GaN, complex of Be in an interstitial position and Ga-site Mn, q = +1, point group Cs / r²SCAN / mean Be–N distance (defect Be to 3 N neighbours) 1.683 Å / total spin moment m$_{spin}$ 5 Bohr magnetons
AlN, complex of N-site O and Al-site Be, q = 0, point group Cs / RPBE at r2SCAN's lattice / mean Be–N distance (defect Be to 3 N neighbours) 1.720 Å / mean O–Al distance (defect O to 3 Al neighbours) 1.866 Å